Computed values

Crystal  Symmetry  Case  Method  Remark  Result
amorphous gallium zinc oxide (Ga:Zn = 2:1 in atomic ratio) with interstitial hydrogen  -  168-atom sample no. 6  hybrid DFT (HSE06)  a learned potential made the glass; not checked against measurements; the RPA puts such levels lower in energy  (+1/-1) CTL below the CBM (minimum-energy site for each charge, hydridic H only at -1) -0.34 eV; depth of the thermodynamic transition level ε(+1/-1) below the CBM, using the most stable site for each charge -0.15 eV
an O vacancy near the interface of Si4O5N2 on Si(001)  -  2.8 Å into the amorphous Si4O5N2 from interface 1, at a site bonded to 2 Si  TASK  one site in one model; includes a wider rearrangement of the stack; not converged with the cell's size; the same calculation in HSE06 missed its lab check  disproportionation energy U_eff for 2 D^q → D^(q+1) + D^(q−1), q = +1 -0.37 eV
P-doped SiGe (F-43m, 7.3×10²⁰ cm⁻³, 3.12% of Ge sites substituted)  -  ordered alloy, periodic array of neutral dopants, at the undoped r2SCAN lattice, no spin-orbit coupling  TASK on r2SCAN geometries  the same calculation in HSE06 missed its lab check  calculated band gap change of the undoped host at the same electron concentration in a jellium background -0.025 eV; m*_opt (undoped host + jellium, same electron concentration) 0.352 m_e; unscreened plasma energy Ep of the undoped host with an equal conduction-electron density on a uniform positive background 1.69 eV
gas-phase reaction NiCl2(C2H4) → NiCl2 + C2H4  -  -  a collision-limit estimate on ωB97M-V//PBE0-D3(BJ)  not checked against measurements  upper-bound log10 k(p→∞) at 200 °C, with k in s⁻¹ 10.1; upper-bound log10 k(p→∞) at 300 °C, with k in s⁻¹ 11.1; upper-bound log10 k(p→∞) at 400 °C, with k in s⁻¹ 11.9
2H-WS2 (P63/mmc) with P on 6.25% of the S sites (2.3×10²¹ cm⁻³)  -  bulk layered crystal, periodic array of neutral dopants, at the undoped r2SCAN+rVV10 lattice, no spin-orbit coupling  TASK on r2SCAN+rVV10 geometries  the same calculation in HSE06 missed its lab check  optical m* (undoped host, RBA, same hole density p) 0.829 m_e; unscreened free-carrier plasma energy from rigid emptying of the undoped host's valence bands to the same hole concentration 1.96 eV
RuAl  Pm-3m  freestanding 0.78 nm (111) film, 9 atomic layers, both faces Al-terminated, with 6.5 O atoms/nm² adsorbed in an ordered layer on the top face  PBEsol on rescaled r2SCAN geometries  -  density of states at the Fermi energy per conductor atom 0.551 states/(eV atom)
amorphous HfO2 with 6.7 OH per 100 Å² of surface  -  H2O adsorbed on a full inhibitor layer of ethanol (bound by EtOH + OH* → C2H5O* + H2O; 5.9 per nm²), 1.19 nm² cell  ωB97M-V//r2SCAN+rVV10  r2SCAN+rVV10 missed its lab check on layers' densities and losses; one patch of a glass that a learned potential made; the reference surface relaxed to a lower form  molecular adsorption energy (negative if bound) -1.13 eV
gaseous BCl(OH)2  -  name: chlorodihydroxyborane  ωB97X-D3(BJ)  -  B–Cl distance 1.792 Å; B–O distance (center to ligand) 1.354 Å; θ(Cl–B–O) 120 deg; O–B–O angle 119 deg